r2SCAN+U run on silver nickel vanadium oxide Ag2NiV2O7 [C2/c, No. 15] (remark: the magnetic order is undecided) finished: maximum local magnetic moment = 1.70 Bohr magnetons, saturation magnetisation μ_0M_s = 0.00 T, ferromagnetic stabilization energy relative to the lowest competing magnetic order = 0.0 meV per magnetic atom
r2SCAN+rVV10 run on thallium tantalum sulfide TlTaS2 [P-6m2, No. 187] finished: D_calc = 8.55 g/cm3, energy above the convex hull of competing phases = 23 meV atom⁻¹, cohesive energy per atom = 5.22 eV atom⁻¹, Fermi-level density of states = 0.40 per eV per atom
r2SCAN+rVV10 run on Pb2PoTe [I41/amd, No. 141] finished: E_form = -0.41 eV atom⁻¹
r2SCAN run on hafnium zirconium antimonide HfZrSb [Pnma, No. 62], (101) surface plane finished: E_surf = 1.40 J/m2